{"formula": "amorphous Si₃N₄ surface with 4.3 NH₂ nm⁻² and 4.3 NH nm⁻²", "case": "reaction N-H* + Ru(tmm)(CO)3 → N-Ru(CO)3(tmm·H)* (Ru(tmm)(CO)3 = tricarbonyl(trimethylenemethane)ruthenium) at a full inhibitor layer of butyltrihydroxysilane (bound by Si(nBu)(OH)3 + NH2* → SiC4H11O3* + NH3; 3.4 per nm²), 1.16 nm² cell, gas at 10 Pa", "xc": "transition-state theory on r2SCAN+rVV10", "remark": "not checked against measurements; from a constrained structure, not a true saddle; its edge-sharing tetrahedra may be unusually reactive; one patch of a glass that a learned potential made; the final products' energy is unknown; the slab has a lower form; with estimated vibrations", "lg(r_net / s⁻¹) per site, competing pathways excluded, T = 150 °C": -46.1, "lg(r_net / s⁻¹) per site, competing pathways excluded, T = 250 °C": -37.4, "lg(r_net / s⁻¹) per site, competing pathways excluded, T = 350 °C": -31.5}
{"formula": "amorphous SiO₂ surface bearing 4.1 OH groups per nm²", "case": "reaction O-H* + RuCp2 → O-Ru(C5H5)* + CpH (RuCp2 = bis(cyclopentadienyl)ruthenium) at a full inhibitor layer of bis(dimethylamino)dimethylsilane (bound by SiMe2(NMe2)2 + H* → SiC4H12N* + C2H7N; 2.1 per nm²), less one molecule per cell,, 1.45 nm² cell, gas at 10 Pa", "xc": "transition-state theory on ωB97M-V//r2SCAN+rVV10", "remark": "not checked against measurements; one patch of a glass that a learned potential made; the reference layer relaxed to a lower form; the slab has a lower form; with estimated vibrations", "lg(r_net / s⁻¹) per site, competing pathways excluded, T = 150 °C": -22.2, "lg(r_net / s⁻¹) per site, competing pathways excluded, T = 250 °C": -18.1, "lg(r_net / s⁻¹) per site, competing pathways excluded, T = 350 °C": -15.3}
{"formula": "bare molybdenum(110)", "case": "reaction Mo(PhEt)2 → C16H19Mo* + H* (by C-H scission; Mo(PhEt)2 = bis(ethylbenzene)molybdenum) at a full inhibitor layer of ethanol (bound by EtOH → C2H5O* + ½ H2; 5.9 per nm²), 1.54 nm² cell, gas at 10 Pa", "xc": "transition-state theory on rev-vdW-DF2//r2SCAN+rVV10", "remark": "not checked against measurements; an unconfirmed saddle; assumes that the H is carried off; with estimated vibrations", "lg(r_net / s⁻¹) per site, competing pathways excluded, T = 150 °C": -9.8, "lg(r_net / s⁻¹) per site, competing pathways excluded, T = 250 °C": -8.4, "lg(r_net / s⁻¹) per site, competing pathways excluded, T = 350 °C": -7.4}
{"formula": "amorphous HfO₂ surface bearing 6.7 OH groups per nm²", "case": "reaction O-H* + SnCl4 → O-SnCl3* + HCl, 1.19 nm² cell, gas at 10 Pa", "xc": "transition-state theory on optB88-vdW//r2SCAN+rVV10", "remark": "r2SCAN+rVV10 missed its lab check on sticking probabilities; a lower path may exist; one patch of a glass that a learned potential made; the saddle may be that of another motion", "lg(r_net / s⁻¹) per site, competing pathways excluded, T = 150 °C": -1.6, "lg(r_net / s⁻¹) per site, competing pathways excluded, T = 250 °C": 1.3, "lg(r_net / s⁻¹) per site, competing pathways excluded, T = 350 °C": 3.2, "lg(r_net / s⁻¹) per site, competing pathways excluded, T = 450 °C": 3.6}